Calculated properties

HSE06 gives a pair made of a fluorine interstitial and a beryllium-on-silicon substitution (Fᵢ–Be_Si) in 4H-silicon carbide (4H polytype, charge 0, spin 1/2, on the hexagonal site of Si, about Cs symmetry, nucleus: Si with 4 C at 1.84 to 1.89 Å, 1.84 Å from the atom with the most spin) (remark: the isotropic part lacks core polarization) an isotropic hyperfine interaction with the ²⁹Si nucleus of 28.9 MHz and a silicon-29 dipolar hyperfine coupling constant (A∥ − A_iso)/2 of 1.03 MHz.

DD-PBE0 on HSE06 geometries predicts that a pair made of a cobalt interstitial and a substitutional indium dopant (Coᵢ–In_Si) in Si (silicon) (charge 0, spin 1, about C3v symmetry, nucleus: Si with 3 Si at 2.33 to 2.34 Å, 1 In at 2.59 Å and 1 Co at 2.80 Å, 2.8 Å from the atom with the most spin, mean of 3 alike) (remark: the isotropic part lacks core polarization) has an isotropic hyperfine interaction with the ²⁹Si nucleus of -19.5 MHz and a silicon-29 dipolar hyperfine coupling constant (A∥ − A_iso)/2 of -2.09 MHz.